First-principles data

r²SCAN gives LiLuF4 in I41/a (started as I41/a) (remark: doubtful: it includes the strain energy of another functional's geometry) a formation energy per atom of -3.99 eV/atom.